Simulation summary

We ran r²SCAN+U on cubic ZnCoCr₄O₈ (space group F4̄3m) and found that its average second-order on-site IFC of Zn atoms is 169 N/m, its average second-order on-site IFC of Co atoms is 194 N/m, its average second-order on-site IFC of Cr atoms is 380 N/m and its average second-order on-site IFC of O atoms is 245 N/m.
We ran r²SCAN+rVV10 on BiCuS2 (space group Pnma) and found that its phonon cutoff frequency is 329 cm⁻¹, its ⟨ωph⟩ is 167 cm⁻¹, its ΘD from the first moment of the phonon DOS is 321 K, its largest phonon band gap is 26 cm⁻¹, its vibrational energy at 0 K is 31.1 meV atom⁻¹ and its isochoric specific heat capacity (298 K) is 0.277 J g⁻¹ K⁻¹.
We ran r²SCAN on orthorhombic CuAuIn₂S₄ (space group Fmm2) (absolute temperature 300 K) and found that its 50% thermal conductivity accumulation frequency is 31 cm⁻¹ and its 90% thermal conductivity accumulation frequency is 70 cm⁻¹.
We ran r²SCAN+SOC on p-type carriers in tetragonal Nb₂Ir₂InSb (space group I4̄2d) (remark: The undoped crystal's own electrons and holes change the coefficient by 10 μV/K or more up to 10¹⁸ per cm³ at 600 K and up to 10¹⁹ at 900 K, and the second set's often at heavier doping and lower temperature too. Those values, of which some even have their sign reversed, hang on the gap, and on giving electrons and holes the same relaxation time. HSE06 gives these bands a gap of 1.00 eV) and found that its thermopower at 600 K for a doping level of 1e+18 cm⁻³ is 505 μV/K, its thermopower at 600 K for a doping level of 1e+19 cm⁻³ is 362 μV/K, its thermopower at 600 K for a doping level of 1e+20 cm⁻³ is 187 μV/K and its thermopower at 600 K for a doping level of 1e+21 cm⁻³ is 98 μV/K.
We ran r²SCAN+SOC on n-type carriers in tetragonal Pt₂CuAl (space group P4/mmm) (remark: The undoped crystal's own electrons and holes change the coefficient by 10 μV/K or more up to 10²¹ per cm³ at 300 K, up to 10²¹ at 600 K and up to 10²¹ at 900 K, and the second set's often at heavier doping and lower temperature too. Those values, of which some even have their sign reversed, hang on the overlap, and on giving electrons and holes the same relaxation time) and found that its thermopower at room temperature for a doping level of 1e+18 cm⁻³ is 6 μV/K, its thermopower at room temperature for a doping level of 1e+19 cm⁻³ is 6 μV/K, its thermopower at room temperature for a doping level of 1e+20 cm⁻³ is 6 μV/K and its thermopower at room temperature for a doping level of 1e+21 cm⁻³ is 5 μV/K.
When La3MnInS7 (space group P63) is calculated with r²SCAN, the V/N is 23.9 Å³ per atom.
We ran r²SCAN on CuAu-ordered CuAlS₂ (absolute temperature 600 K) and found that its κph ∥ a is 5.2 W/m-K, its κph ∥ b is 5.2 W/m-K and its κ_lat (c axis) is 3.6 W/m-K.
When Cd4Te3Se (space group Pmm2) is calculated with r²SCAN+rVV10 and r²SCAN (remark: signs depend on the cell's orientation), the e15 coefficient is 0.12 C/m2, the e24 coefficient is -0.12 C/m2, the e31 coefficient is 0.11 C/m2, the e32 coefficient is -0.11 C/m2 and the e33 coefficient is -0.01 C/m2.
When n-type carriers in arsenopyrite-type FeAsSe is calculated with r²SCAN+SOC (remark: The undoped crystal's own electrons and holes change the coefficient by 10 μV/K or more up to 10¹⁹ per cm³ at 600 K and up to 10²⁰ at 900 K, and the second set's often at heavier doping and lower temperature too. Those values hang on the gap, and on giving electrons and holes the same relaxation time. r2SCAN usually makes a gap too narrow), the thermopower at room temperature for a doping level of 1e+18 cm⁻³ is -634 μV/K, the thermopower at room temperature for a doping level of 1e+19 cm⁻³ is -437 μV/K, the thermopower at room temperature for a doping level of 1e+20 cm⁻³ is -247 μV/K and the thermopower at room temperature for a doping level of 1e+21 cm⁻³ is -112 μV/K.
We ran r²SCAN+rVV10 on monoclinic Rb₂PoSe₄ (space group C2/m) (absolute temperature 300 K) and found that its a-axis κph within one 100 nm crystallite is 0.84 W/m-K, its intragrain lattice thermal conductivity along b for a grain size of 100 nm is 0.70 W/m-K and its intragranular κ_lat along the c axis (grain size 100 nm) is 1.1 W/m-K.
When hexagonal LaTeF (space group P6₃/mmc) (absolute temperature 600 K) is calculated with r²SCAN, the a-axis κph within one 100 nm crystallite is 1.7 W/m-K, the intragrain lattice thermal conductivity along b for a grain size of 100 nm is 1.7 W/m-K and the intragranular κ_lat along the c axis (grain size 100 nm) is 2.0 W/m-K.
We ran r²SCAN on Cu2ZnSiS4 (space group Pmn21) (at 300 K) and found that its 50% thermal conductivity accumulation frequency is 40 cm⁻¹ and its 90% thermal conductivity accumulation frequency is 63 cm⁻¹.
We ran r²SCAN on orthorhombic Ag₂GeO₃ (space group Cmc2₁) and found that its elastic constant C11 is 102 GPa, its elastic constant C12 is 66.9 GPa, its elastic constant C13 is 50.0 GPa, its elastic constant C22 is 143 GPa, its elastic constant C23 is 69.8 GPa and its elastic constant C33 is 104 GPa.
When C15 RbBi₂ is calculated with r²SCAN+rVV10, the rate of change of the top mode's frequency with pressure is 4.6 cm-1/GPa, the −d ln ω_max/d ln V is 2.00, the lowest Grüneisen parameter among modes from 50 cm-1 upward is 1.5 and the K is 34 GPa.
When anorpiment (As₂S₃) is calculated with r²SCAN+rVV10 (remark: without LO-TO splitting), the ω_max(Γ) is 391 cm⁻¹.
When p-type carriers in monoclinic BaTiGe₂O₇ (space group C2) is calculated with HSE06+SOC, the (PF/τ)_max (300 K) is 11 ×10¹⁰ W/(m K² s), the (PF/τ)_max (600 K) is 23 ×10¹⁰ W/(m K² s) and the (PF/τ)_max (900 K) is 26 ×10¹⁰ W/(m K² s).